DFT results

DFT (r2SCAN) run on CoY3 (Cmcm), at 6 GPa finished: unit-cell parameter a = 3.617 Å, unit-cell parameter b = 11.68 Å, cell parameter along the c axis = 8.985 Å, calculated density = 5.699 g/cm3, average distance from each atom to its closest neighbor = 2.717 Å, mean bond length between the Co site and its 8 nearest neighbours = 2.834 Å
PET-MAD-S 1.6 (machine-learned potential) run on BCu2GaSe4 (Ama2) finished: minimum optical phonon frequency ω_min at the Γ point (imaginary modes negative) = 50.24 cm⁻¹
DFT (r2SCAN) run on Hf7Te (Fm-3m) (remark: doubtful) finished: average distance from each atom to its closest neighbor = 3.132 Å, unit-cell parameter a = 8.858 Å, mean bond length between the Hf site and its 12 nearest neighbours = 3.132 Å
hybrid DFT (HSE06) run on Al2N4SnZn (I-42m) finished: calculated minimum direct band gap = 2.933 eV, orientationally averaged effective hole mass (harmonic average) = 0.507 m0
MACE-MPA-0 (machine-learned potential) run on CsCl-type CuZr, under uniaxial strain of +4.5% in the [111] direction finished: volume per atom = 18 A^3/atom
rVV10 run on C23H11F5Te2S2 (P-1) finished: minimum optical phonon frequency ω_min at the Γ point (imaginary modes negative) = 31.62 cm⁻¹
DFT (PBEsol) run on Ga5Al2Sb7 (I-4m2) finished: volume per atom = 29 A^3/atom
RPA@r²SCAN run on HfMgO6Y2 (R3) (remark: doubtful: it includes the strain energy of another functional's geometry) finished: formation energy from the elements = -3.7 eV atom⁻¹
HISS run on MoNb3Ta2W6 (Immm), at 1.5 GPa finished: volume per atom = 16 A^3/atom
hybrid DFT (HSE06) run on MnGa2Se4 (I-4), +1% uniaxial strain along [001] finished: strong-absorption edge at α = 10 × 10⁴ cm⁻¹ = 3.604 eV, power reflection coefficient at 589 nm = 19.56 %, refractive index at 589 nm = 2.586, extinction coefficient at 589 nm = 0.000, refractive index at 193 nm = 2.454, extinction coefficient at 193 nm = 1.732
DFT (r2SCAN) run on CoCuRuTi3 (I4/mmm), -1.5% biaxial strain parallel to (001) finished: volume per atom = 14 A^3/atom
hybrid DFT (HSE06) run on Li2HPS4 (P1), -3% uniaxial strain along [100] finished: cell parameter along the c axis = 6.434 Å, calculated density = 1.900 g/cm3, average distance from each atom to its closest neighbor = 1.945 Å, mean transverse strain ε_trans = 1.260 %
hybrid DFT (HSE06) run on lead sulphide (Cmcm), at 6 GPa (remark: doubtful) finished: extinction coefficient at 589 nm = 0.443
DFT (r2SCAN) run on CdCsLiSe2 (Cm) finished: orientationally averaged effective hole mass (harmonic average) = 0.995 m0, energy relative to the I-4m2 ordering = 20.30 meV/atom
DFT (r2SCAN) run on AlB2-type TiU2 finished: DOS within ~0.2 eV of E_F = 1.345 states/eV per atom, mean Fermi velocity ⟨v_F⟩ = 2.377 10⁵ m/s
hybrid DFT (HSE06) run on In2Se (Pnnm), at 4 GPa finished: calculated VBM–CBM gap = 0.0 eV
hybrid DFT (HSE06) run on Au2CdGeTe4 (Pmm2) finished: calculated VBM–CBM gap = 0.0 eV
hybrid DFT (HSE06) run on zinc-blende MgSe (F-43m), +1.5% biaxial strain in the (001) plane finished: calculated minimum direct band gap = 3.531 eV, median energy of optical transitions = 7.327 eV, strain energy = 1.624 meV/atom, average of the two in-plane principal stresses (tension taken as positive) = 0.671 GPa; vs observed: unstrained MgSe (zinc blende, F-43m): band gap 4.05 eV (300 K)
DFT (r2SCAN) run on ScMnAu2 (P4/mmm), on the lattice of ScMnPt2 finished: magnetic moment per atom = 0.9 μ_B/atom
LAK run on LaNiO3 (R-3c) finished: DOS within ~0.2 eV of E_F = 0.293 states/eV per atom
DFT (PBEsol) run on Ir2CoPt (P4mm), spins 90° spiral finished: magnetic moment per atom = 0.0 μ_B/atom
hybrid DFT (HSE06) run on Ag4AuSb2Sn (P-4m2) finished: DOS within ~0.2 eV of E_F = 0.245 states/eV per atom
DFT (r2SCAN) run on BiLi5O5 (C2/m) finished: average distance from the Li site to the atoms in its nearest-neighbour shell = 2.112 Å
WC run on C3Ge3PbTa5 (P3m1) finished: calculated VBM–CBM gap = 0.0 eV